Simulation summary

According to r²SCAN, Li4NaNBr2 in R-3m has an a-axis length of 3.821 Å and a c of 31.36 Å.